amorphous Cu68N32
functional: r2SCAN meta-GGA
remark: a learned potential made the glass; this method failed its lab check
total thermal conductivity at 300 K: 2.25 W/m·K
electronic thermal conductivity at 300 K: 1.74 W/m·K
lattice thermal conductivity κ_L at 300 K: 0.51 W/m·K

amorphous W-Ta-Ir (38 at.% Ta and 8 at.% Ir, balance W)
functional: r2SCAN meta-GGA
remark: a learned potential made the glass; some cells are partly ordered; this method failed its lab check
total thermal conductivity at 300 K: 5.63 W/m·K
electronic thermal conductivity at 300 K: 5.03 W/m·K
lattice thermal conductivity κ_L at 300 K: 0.60 W/m·K